La2NiSn3 [Cm, #8] by DFT-r2SCAN => modulus of rigidity (G) 31.4 GPa, Young modulus 81.4 GPa, Poisson's coefficient ν 0.30, ρ 7.41 g/cm³, bulk modulus B 66.1 GPa, universal anisotropy index (5G_V/G_R + K_V/K_R − 6) 0.56